Calculated properties

| crystal | space group | case | functional | silver vacancy energy E_vac with the random-phase approximation (RPA) correction [eV] |
|---|---|---|---|---|
| Ca4AgAsSe2 | I4/mmm | neutral Ag vacancy | r2SCAN+rVV10 with the RPA's correction | 0.07 |